Calculated properties

With HSE06, we obtain for K4Mg3MnF12 (Im-3m) a largest unsigned sphere-projected magnetic moment among manganese sites of 4.24 μ_B.

Calculations on Cr1 Cs1 F6 (R-3m) with HSE06 yield a largest unsigned sphere-projected magnetic moment among chromium sites of 0.85 μ_B.

With HSE06, we obtain for Br8 Fe2 Li1 (P-1) a largest unsigned sphere-projected magnetic moment among iron sites of 3.88 μ_B and a largest unsigned sphere-projected magnetic moment among bromine sites of 0.18 μ_B.

With HSE06, we obtain for F6 Mg1 Sn1 V1 (P-31c) a largest unsigned sphere-projected magnetic moment among vanadium sites of 2.28 μ_B.

With HSE06, we obtain for O6 Pt1 Sr2 Y1 (P2<sub>1</sub>/c) a largest unsigned sphere-projected magnetic moment among platinum sites of 0.40 μ_B and a largest unsigned sphere-projected magnetic moment among oxygen sites of 0.10 μ_B.

Calculations on Fe1 K2 O8 P2 (P-3) with HSE06 yield a largest unsigned sphere-projected magnetic moment among iron sites of 3.89 μ_B and a largest unsigned sphere-projected magnetic moment among oxygen sites of 0.11 μ_B.

With HSE06, we obtain for Rb3K2OsO6 (C2/m) a largest unsigned sphere-projected magnetic moment among osmium sites of 0.43 μ_B.

Calculations on Cu1 F5 Pd1 (Immm) with HSE06 yield a largest unsigned sphere-projected magnetic moment among copper sites of 0.84 μ_B and a largest unsigned sphere-projected magnetic moment among palladium sites of 0.69 μ_B.

Calculations on Br4 Fe1 Mg1 (C2/m) with HSE06 yield a largest unsigned sphere-projected magnetic moment among iron sites of 3.65 μ_B.

With HSE06, we obtain for Ba3 Cu2 F2 O4 (I4/mmm) a largest unsigned sphere-projected magnetic moment among copper sites of 0.65 μ_B.

With HSE06, we obtain for ordered Hg<sub>0.5</sub>Cd<sub>0.5</sub>F<sub>3</sub> (R-3) a largest unsigned sphere-projected magnetic moment among mercury sites of 0.60 μ_B and a largest unsigned sphere-projected magnetic moment among fluorine sites of 0.23 μ_B.

Calculations on Br6 Na1 Rb2 U1 (P2<sub>1</sub>/c) with HSE06 yield a largest unsigned sphere-projected magnetic moment among uranium sites of 2.78 μ_B.

With HSE06, we obtain for Ba1 F6 Sr1 V1 (P-31c) a largest unsigned sphere-projected magnetic moment among vanadium sites of 2.29 μ_B.

With HSE06, we obtain for Mn1 O8 S2 Tl1 (P-1) a largest unsigned sphere-projected magnetic moment among manganese sites of 3.38 μ_B.

Calculations on Co1 O4 Pa1 (P4/nbm) with HSE06 yield a largest unsigned sphere-projected magnetic moment among cobalt sites of 2.99 μ_B and a largest unsigned sphere-projected magnetic moment among oxygen sites of 0.12 μ_B.

Calculations on Cu1 Mo1 O4 (Cmcm) with HSE06 yield a largest unsigned sphere-projected magnetic moment among copper sites of 0.78 μ_B.